DFT results

Crystal & Space group & System & Theory & Remark & Structural energy difference relative to the Cmcm form [meV/atom] \\
\hline
VC & P6$_{3}$/mmc & started as NiAs type & HSE06 hybrid DFT & doubtful: it includes the strain energy of another functional's geometry & -257.3 \\